DFT results

r²SCAN+U gives BaCrF7 (P21/c) a Pugh's ratio B/G of 2.59, a P-wave velocity V_P of 3.56 km/s, a transverse speed of sound of 1.80 km/s, an average sound velocity of 2.01 km/s, a Debye temp. of 248 K and a minimum lattice thermal conductivity of 0.68 W m-1 K-1. DFT (r2SCAN) predicts that ordered Mg1.5Zn4.5Al (Immm) has a zinc 3d density of states at the Fermi energy per eV per zinc atom of 0.007 and an aluminum 3p density of states at the Fermi energy per eV per aluminum atom of 0.32.